Simulation summary

AgCu3O2 in Cmce by r²SCAN+D3(BJ) -> mh* (harmonic average over directions) 0.522 m_e